DFT results

CuAu-I ordered InGaAs<sub>2</sub>(1 1 2) surface (P-4m2)
functional: r²SCAN+rVV10
surface energy σ: 0.74 J/m²